Simulation summary

At the r2SCAN+rVV10 shifted to the HSE06 gap level, CsCeSe₂ [P6₃/mmc] shows an Abbe value of 21.
At the r2SCAN level, CsVO3 [Pbcm] (at 300 K) shows a median phonon mean free path for heat conduction of 2.8 nm and a median relaxation time of heat-carrying phonons of 1.1 ps.
At the r2SCAN level, RhPtGe₂ [P2₁/m] shows a zz component of the Pt electric-field-gradient tensor in its principal axis system of 14.4 ×10²¹ V/m² and an EFG asymmetry parameter η at the Pt site of 0.78.
According to r2SCAN, ZrTi₅ [Cmmm] has an average Zr Bader charge of -0.31 e and an average Ti Bader charge of 0.13 e.
According to r2SCAN, Cu₂Ga₂SeS₃ [C2] has a polaron-renormalized hole effective mass of 0.69 mₑ.
According to r2SCAN, ScNiPtGa [P6̄m2] has a zz component of the Pt electric-field-gradient tensor in its principal axis system of -10.6 ×10²¹ V/m² and an EFG asymmetry parameter η at the Pt site of 0.00.
At the r2SCAN+rVV10 with HSE06 band edges level, the rhombohedral Ga₂O₃ (0001)/rhombohedral Bi₂GeTe₄ (0001) interface (remark: this method missed its lab check) shows a conduction band offset (Ga₂O₃ relative to Bi₂GeTe₄) of 2.33 eV.
At the r2SCAN+rVV10 level, BSeF [P3m1] (at 300 K) shows a median phonon group velocity (heat-carrying modes, κ_max direction) of 3.2 km s⁻¹.
At the HSE06 level, Ruddlesden–Popper Nd₂Ti₂O₅S₂ shows a thermopower S (undoped, T = 900 K) of 47 μV/K.
According to r2SCAN, Sr2AuAl7 [P-4m2] has an Au NQCC (absolute value) of 176 MHz and a highest NQR transition frequency for Au of 88.2 MHz.
At the r2SCAN level, IrInGa₂ [Cmcm] shows a zz component of the Ir electric-field-gradient tensor in its principal axis system of -17.4 ×10²¹ V/m², an EFG asymmetry parameter η at the Ir site of 0.73, an Ir NQCC (absolute value) of 344 MHz and a highest NQR transition frequency for Ir of 187 MHz.
According to r2SCAN with HSE06 band edges, Al on Ti's site in Ti2SnO6 [P-31m] (in the growth that favours it most) (remark: further charges may be stable) has a defect formation energy at the valence band maximum (q = +1) of 2.61 eV.